| crystal | system | functional | remark | C_Q(⁶⁷Zn) [MHz] |
|---|---|---|---|---|
| amorphous form of InGaZnO4 | Zn atom (bonded to 4 O; 2.49 Å from the defect) at an O vacancy (charge +2; the missing O was bonded to 2 Ga and 1 Zn; nearest metals Ga at 1.6 Å, Zn at 1.9 Å, Zn at 2.5 Å, Ga at 2.8 Å and Zn at 3.1 Å) | LAK on r2SCAN geometries | such values missed their lab check; a learned potential made the glass; includes a lasting rearrangement of the glass | 18.0 |